Simulation summary

Within PBEsol, cubic RhPdAgIn [F-43m, no. 216] is found to have a bulk modulus of 167 GPa.

intermetallic Sc4IrBi2 [I4/mcm] was studied in PBEsol, where its bulk modulus equals 63 GPa.

cubic Fe<sub>7</sub>InN<sub>2</sub> [Fm-3m, no. 225] was studied in r2SCAN, where its bulk modulus equals 192 GPa.

M'-lutetium tantalate [P2/c, no. 13] was studied in r2SCAN, where its bulk modulus equals 149 GPa.

Sn4Si9C [Cm] was studied in PBEsol, where its bulk modulus equals 73 GPa.

Within rVV10, Sc3CF3 [R-3] is found to have a bulk modulus of 72 GPa.

Within PET-MAD-S 1.6 (machine-learned potential), monoclinic CsZnBr<sub>3</sub> [C2/m, no. 12] is found to have a bulk modulus of 11 GPa.

Within optB88-vdW, trigonal Sn<sub>2</sub>Se<sub>3</sub> (tin sesquiselenide) [P-3m1, no. 164] is found to have a bulk modulus of 37 GPa.

Within PBEsol, rhombohedral Ga<sub>4</sub>Al<sub>3</sub>P<sub>3</sub>Sb<sub>4</sub> [R3m, no. 160] is found to have a bulk modulus of 62 GPa.

tetragonal Hf<sub>5</sub>Zr<sub>2</sub>C<sub>7</sub> [I4/mmm, no. 139] was studied in PET-OMat-S (machine-learned potential), where its bulk modulus equals 231 GPa.

monoclinic ordered Sb<sub>2</sub>Te<sub>0.5</sub>Se<sub>2.5</sub> [Cm, no. 8] was studied in rev-vdW-DF2, where its bulk modulus equals 36 GPa.

cubic Li<sub>4</sub>Y<sub>3</sub>LuPt<sub>4</sub>Ge<sub>4</sub> [P-43m, no. 215] was studied in PET-OMAD-S (machine-learned potential), where its bulk modulus equals 107 GPa.